Calculated properties

Within r2SCAN, an O atom (bonded to 2 In and 1 Ga; 3.40 Å from the defect) at an O vacancy (charge 0; the missing O was bonded to 2 In and 1 Zn; nearest metals Zn at 1.6 Å, In at 1.9 Å, In at 2.5 Å, Ga at 3.0 Å and Ga at 3.5 Å) in low-density a-InGaZnO4 (ρ = 4.75 g/cm³) (remark: such values missed their lab check; a learned potential made the glass) is found to have a ¹⁷O quadrupolar coupling constant C_Q of -5.06 MHz and an electric-field-gradient (EFG) asymmetry η of 0.89.